Simulation summary

When tetragonal Rh4FeGe3 in No. 123 is calculated with rev-vdW-DF2, the theoretical band-gap energy is 0.0 eV.
We ran HSE06 on rhombohedral ordered In0.75Al0.25Sb in No. 160 and found that its theoretical band-gap energy is 0.7 eV.
We ran LDA on cubic Zn2Si in No. 225 and found that its theoretical band-gap energy is 0.0 eV.
We ran r2SCAN on trigonal MgKSbCl6 in No. 149 and found that its theoretical band-gap energy is 3.7 eV.
When ScPtAu in I4mm is calculated with HISS, the theoretical band-gap energy is 0.0 eV.
When Zn2SiO4-III (under biaxial strain of -1% in the (010) plane) is calculated with LDA, the theoretical band-gap energy is 2.7 eV. Experiment gives unstrained Zn2SiO4 (willemite, R-3) a band gap of 5.4 eV.
When cubic HgTe in No. 216 (under uniaxial strain of +2% in the [111] direction) is calculated with rev-vdW-DF2, the theoretical band-gap energy is 0.0 eV. Measurements on unstrained HgTe (F-43m) find a band gap of 0.0 eV (300 K).
When rhombohedral Pt4SiP in No. 166 (at the lattice parameters of Rh4SiP) is calculated with HSE06, the theoretical band-gap energy is 0.0 eV.
We ran HSE06 on tetragonal ordered Sr0.5Ca0.5O in No. 123 and found that its theoretical band-gap energy is 4.9 eV.
We ran PBEsol+D3(BJ) on MgHgS2 in P-4m2 and found that its theoretical band-gap energy is 1.0 eV.
We ran LAK on tetragonal KMg4SbBi2 in No. 123 and found that its theoretical band-gap energy is 1.0 eV.
When tetragonal Ga3AgAs2S2 in No. 115 (at the lattice parameters of AgGa3As2Se2) is calculated with LC-ωPBE, the theoretical band-gap energy is 5.8 eV.
We ran PBEsol on orthorhombic SnHfO4 in No. 31 and found that its theoretical band-gap energy is 1.3 eV.
When ScInS2 in R3m (-2.4% biaxial strain in the (0001) plane) is calculated with WC (remark: doubtful: the gap is so narrow that the bands may be crossed or inverted), the theoretical band-gap energy is 0.1 eV.
When monoclinic SnHgAg2SSe3 in No. 8 is calculated with LDA, the theoretical band-gap energy is 0.0 eV.
When PtAg3 in Pm-3m (+2% biaxial strain in the (111) plane, other dimensions held) is calculated with HSE06, the theoretical band-gap energy is 0.0 eV.